DFT results

crystal, symmetry, system, functional, remark, result
"amorphous mixed oxide of indium, gallium and zinc in the atomic proportions 2:1:3", -, "In atom (neighbours O at 2.09, 2.10, 2.12, 2.20 and 2.25 Å; nearest metal Zn at 3.11 Å), defect-free, quenched sample 6", LAK ΔSCF on r²SCAN geometries, not checked against measurements; a learned potential made the glass, In 3d binding energy relative to the average for indium in the defect-free film 0.23 eV
amorphous InZnO_x (In/Zn = 1/1), -, "In atom (neighbours O at 2.09, 2.15, 2.18, 2.23 and 2.55 Å; H at 1.82 Å; nearest metal Zn at 2.80 Å; 1.82 Å from the defect) at an O vacancy with one H 3.4 Å away (charge -1; as H on metal; the missing O was bonded to 3 In and 1 Zn; the metals nearest to the vacant site are Zn at 1.6 Å, In at 1.9 Å, In at 1.9 Å, In at 2.8 Å and In at 3.4 Å)", r²SCAN ΔSCF, "not checked against measurements; a learned potential made the glass; it may ionize in a larger cell; metals trap two of the electrons, and in HSE06 such forms are almost never as stable as charge +1; without the cell's charged background, about 0.2 eV higher per unit of positive charge", In 3d binding energy relative to the average for indium in the defect-free film -0.08 eV
amorphous InGaZn₄O₇ capped with amorphous Al₂O₃, -, In atom (bonded to 6 O at 2.04 to 2.25 Å; 2.6 Å from the defect's centre; 2.0 Å into the amorphous InGaZn4O7 from the interface) at interstitial H (charge +1; 2.1 Å into the amorphous InGaZn4O7 from the interface) in a stack, HSE06 ΔSCF, atoms' shifts narrowly missed their lab check; one small model of the interface, In 3d core-level shift relative to the same atom in the defect-free structure 0.50 eV
amorphous InGaO_x (In/Ga = 1/1), -, "In atom (neighbours O at 2.03, 2.04, 2.06 and 2.11 Å; nearest metal In at 3.24 Å; 2.44 Å from the defect) at an O vacancy (charge +2; the missing O was bonded to 1 In and 2 Ga; nearest metals In at 2.4 Å, Ga at 2.9 Å, In at 3.3 Å, Ga at 3.4 Å and Ga at 3.5 Å)", LAK ΔSCF on r²SCAN geometries, "not checked against measurements; a learned potential made the glass; includes a lasting rearrangement of the glass; without the cell's charged background, about 0.2 eV higher per unit of positive charge", In 3d binding energy relative to the average for indium in the defect-free film 0.25 eV
amorphous InZnO_x (In/Zn = 1/5), -, "In atom (with a share of the trapped electrons; neighbours O at 2.13, 2.20, 2.24, 2.39 and 2.42 Å; nearest metal Zn at 2.60 Å; 3.0 Å from the defect) at interstitial H (charge -1; as a hydroxyl; nearest metals Zn at 2.5 Å, Zn at 2.5 Å, Zn at 2.6 Å, Zn at 2.7 Å and In at 2.9 Å)", LAK ΔSCF on r²SCAN geometries, "not checked against measurements; a learned potential made the glass; it may ionize in a larger cell; metals trap two of the electrons, and in HSE06 such forms are almost never as stable as charge +1; includes a lasting rearrangement of the glass; without the cell's charged background, about 0.2 eV higher per unit of positive charge", In 3d binding energy relative to the average for indium in the defect-free film -0.61 eV
low-density amorphous structure of InGaZnO₄ at 4.75 grams per cubic centimetre, -, "In atom (neighbours O at 2.07, 2.10, 2.17, 2.17 and 2.41 Å; nearest metal Zn at 3.06 Å; 2.32 Å from the defect) at an O vacancy (charge +2; the missing O was bonded to 2 In and 1 Ga; nearest metals Ga at 2.1 Å, In at 2.3 Å, In at 3.2 Å, In at 3.2 Å and Zn at 4.0 Å)", HSE06 ΔSCF on r²SCAN geometries, "not checked against measurements; a learned potential made the glass; includes a lasting rearrangement of the glass; without the cell's charged background, about 0.2 eV higher per unit of positive charge", In 3d binding energy relative to the average for indium in the defect-free film 0.49 eV
amorphous InGaO_x (In/Ga = 3/1), -, "In atom (with a share of the trapped electrons; neighbours O at 2.08, 2.18 and 2.24 Å; nearest metal In at 2.97 Å; 1.56 Å from the defect) at an O vacancy (charge 0; the missing O was bonded to 3 In; nearest metals In at 1.6 Å, In at 2.2 Å, In at 2.6 Å, In at 2.8 Å and Ga at 3.0 Å)", r²SCAN ΔSCF, not checked against measurements; a learned potential made the glass, In 3d binding energy relative to the average for indium in the defect-free film -0.07 eV
amorphous In-Ga oxide (In:Ga = 1:2), -, "In atom (with a share of the trapped electrons; neighbours O at 2.10, 2.10 and 2.19 Å; nearest metal Ga at 2.67 Å; 1.67 Å from the defect) at an O vacancy (charge 0; the missing O was bonded to 1 In and 2 Ga; nearest metals In at 1.7 Å, Ga at 1.8 Å, Ga at 2.8 Å, Ga at 3.1 Å and In at 3.3 Å)", r²SCAN ΔSCF, not checked against measurements; a learned potential made the glass; includes a lasting rearrangement of the glass, In 3d binding energy relative to the average for indium in the defect-free film 0.00 eV
amorphous InGaO_x (In/Ga = 2/1), -, "In atom (with a share of the trapped electrons; neighbours O at 2.14, 2.19, 2.23, 2.27 and 2.44 Å; nearest metal Ga at 3.14 Å; 2.06 Å from the defect) at an O vacancy (charge 0; the missing O was bonded to 2 In and 2 Ga; nearest metals Ga at 1.6 Å, In at 2.1 Å, Ga at 2.2 Å, In at 2.4 Å and Ga at 3.4 Å)", LAK ΔSCF on r²SCAN geometries, not checked against measurements; a learned potential made the glass; the structure isn't a minimum in HSE06, In 3d binding energy relative to the average for indium in the defect-free film -0.01 eV
amorphous InGaZnO₄ capped with amorphous Al₂O₃, -, In atom (bonded to 4 O at 2.12 to 2.16 Å and 1 S at 2.55 Å; bonded to the added S; 0.7 Å into the amorphous Al2O3 from the interface) at an O vacancy with added S (charge 0; 1.6 Å into the amorphous InGaZnO4 from the interface) in a stack, PBEsol ΔSCF on HSE06 geometries, atoms' shifts narrowly missed their lab check; one small model of the interface, "In 3d core-level shift relative to the same atom in the defect-free structure 0.01 eV; In 3d initial-state shift referenced to the same atom without the defect 0.17 eV; In 3d ΔBE, final-state part (with defect minus without, same atom) -0.16 eV"
"amorphous mixed oxide of indium, gallium and zinc in the atomic proportions 3:2:1", -, "In atom (neighbours O at 2.10, 2.11, 2.22, 2.35, 2.40, 2.45 and 2.62 Å; nearest metal Ga at 3.13 Å), defect-free, quenched sample 4", LAK ΔSCF on r²SCAN geometries, not checked against measurements; a learned potential made the glass, In 3d binding energy relative to the average for indium in the defect-free film 0.24 eV
amorphous In2O3, -, "In atom (neighbours O at 2.04, 2.09, 2.12 and 2.12 Å; nearest metal In at 3.10 Å; 3.42 Å from the defect) at interstitial H (charge +1; as a hydroxyl; nearest metals In at 2.6 Å, In at 2.6 Å, In at 2.6 Å, In at 2.7 Å and In at 2.8 Å)", HSE06 ΔSCF on r²SCAN geometries, "not checked against measurements; a learned potential made the glass; without the cell's charged background, about 0.2 eV higher per unit of positive charge", In 3d binding energy relative to the average for indium in the defect-free film 0.41 eV
"amorphous mixed oxide of indium, gallium and zinc in the atomic proportions 3:1:1", -, "In atom (with a share of the trapped electrons; neighbours O at 2.03, 2.10, 2.26 and 2.52 Å; nearest metal In at 2.85 Å; 1.89 Å from the defect) at an O vacancy (charge 0; the missing O was bonded to 4 In; nearest metals In at 1.8 Å, In at 1.9 Å, In at 2.3 Å, In at 2.8 Å and Zn at 3.8 Å)", HSE06 ΔSCF on r²SCAN geometries, not checked against measurements; a learned potential made the glass; the structure isn't a minimum in HSE06; includes a lasting rearrangement of the glass, In 3d binding energy relative to the average for indium in the defect-free film -0.21 eV
amorphous InZnO_x (In/Zn = 1/3), -, "In atom (with a share of the trapped electrons; neighbours O at 2.20, 2.25, 2.26, 2.27 and 2.38 Å; nearest metal Zn at 2.72 Å; 2.13 Å from the defect) at an O vacancy with one H 3.5 Å away (charge -1; as H on metal; the missing O was bonded to 1 In and 3 Zn; the metals nearest to the vacant site are Zn at 1.5 Å, Zn at 2.0 Å, Zn at 2.1 Å, In at 2.1 Å and In at 3.5 Å)", HSE06 ΔSCF on r²SCAN geometries, "not checked against measurements; a learned potential made the glass; it may ionize in a larger cell; metals trap two of the electrons, and in HSE06 such forms are almost never as stable as charge +1; without the cell's charged background, about 0.2 eV higher per unit of positive charge", In 3d binding energy relative to the average for indium in the defect-free film -0.43 eV
amorphous In-Zn oxide (In:Zn = 2:1), -, "In atom (with a share of the trapped electrons; neighbours O at 2.13, 2.18 and 2.23 Å; H at 2.41 Å; nearest metal Zn at 2.83 Å; 1.41 Å from the defect) at an O vacancy with one H 2.8 Å away (charge -1; as H on metal; the missing O was bonded to 3 In; the metals nearest to the vacant site are In at 1.4 Å, Zn at 2.0 Å, Zn at 2.4 Å, In at 2.5 Å and Zn at 3.2 Å)", r²SCAN ΔSCF, "not checked against measurements; a learned potential made the glass; the structure isn't a minimum in HSE06; it may ionize in a larger cell; metals trap two of the electrons, and in HSE06 such forms are almost never as stable as charge +1; without the cell's charged background, about 0.2 eV higher per unit of positive charge", In 3d binding energy relative to the average for indium in the defect-free film -0.05 eV
CuAu-I ordered InGaAs2, P-4m2, "Cd on Ga's site, In and Ga in alternate (001) planes (the real alloy is mostly random), charge -1, atom: In with 4 As at 2.59 to 2.64 Å, 4.2 Å from the defect", r²SCAN ΔSCF, "such values missed their lab check, which had only other elements; one k-point can split like atoms by about 0.3 eV", ΔE_B(In 3d) relative to the perfect crystal -0.25 eV; In 3d initial-state CLS vs. defect-free bulk -0.25 eV; core-hole screening component of the indium 3d XPS chemical shift vs. the defect-free crystal 0.00 eV
"amorphous mixed oxide of indium, gallium and zinc in the atomic proportions 1:4:1", -, "In atom (with a share of the trapped electrons; neighbours O at 2.05, 2.14, 2.34 and 2.41 Å; nearest metal Ga at 2.78 Å; 1.84 Å from the defect) at an O vacancy (charge 0; the missing O was bonded to 3 In and 1 Ga; nearest metals Ga at 1.6 Å, In at 1.8 Å, In at 2.6 Å, In at 2.7 Å and Ga at 3.2 Å)", HSE06 ΔSCF on r²SCAN geometries, not checked against measurements; a learned potential made the glass, In 3d binding energy relative to the average for indium in the defect-free film 0.11 eV
"amorphous mixed oxide of indium, gallium and zinc in the atomic proportions 2:1:2", -, metal with a share of the trapped electrons at an O vacancy holding one H (charge -1; with two electrons trapped on metals), r²SCAN ΔSCF, "not checked against measurements; a learned potential made the glass; without the cell's charged background, about 0.2 eV higher per unit of positive charge; most sites may ionize in a larger cell; some sites aren't minima in HSE06; some sites include a lasting rearrangement of the glass; most sites are probably less stable than at charge +1", "In 3d core-level shift (CLS) averaged over the 6 sites with 3 O as bonded neighbours and referenced to the mean In binding energy in the defect-free film -0.34 eV; In 3d core-level shift (CLS) averaged over the 13 sites with 4 O as bonded neighbours and referenced to the mean In binding energy in the defect-free film -0.27 eV; site-averaged indium 3d core-electron binding energy shift (ΔCEBE) for the 3 sites bonded to 4 oxygen and 1 hydrogen atoms, relative to the indium mean in the defect-free film -0.12 eV; In 3d core-level shift (CLS) averaged over the 5 sites with 5 O as bonded neighbours and referenced to the mean In binding energy in the defect-free film -0.45 eV"
amorphous In-Ga-Zn oxide (In:Ga:Zn = 1:2:1), -, metal with a share of the trapped electrons at an O vacancy holding one H (charge -1; with two electrons trapped on metals), r²SCAN ΔSCF, "not checked against measurements; a learned potential made the glass; without the cell's charged background, about 0.2 eV higher per unit of positive charge; some sites may ionize in a larger cell; some sites aren't minima in HSE06; some sites include a lasting rearrangement of the glass; most sites are probably less stable than at charge +1", In 3d core-level shift (CLS) averaged over the 3 sites with 3 O as bonded neighbours and referenced to the mean In binding energy in the defect-free film -0.66 eV; In 3d core-level shift (CLS) averaged over the 13 sites with 4 O as bonded neighbours and referenced to the mean In binding energy in the defect-free film -0.47 eV; In 3d core-level shift (CLS) averaged over the 3 sites with 5 O as bonded neighbours and referenced to the mean In binding energy in the defect-free film -0.59 eV
amorphous In-Zn oxide (In:Zn = 5:1), -, "In atom (neighbours O at 2.06, 2.06 and 2.17 Å; H at 1.85 and 1.94 Å; nearest metal In at 3.25 Å; 1.75 Å from the defect) at an O vacancy holding two H (charge 0; as two H on metals; the missing O was bonded to 3 In; nearest metals In at 1.8 Å, In at 2.3 Å, In at 2.4 Å, In at 3.1 Å and In at 3.3 Å)", LAK ΔSCF on r²SCAN geometries, not checked against measurements; a learned potential made the glass, In 3d binding energy relative to the average for indium in the defect-free film 0.05 eV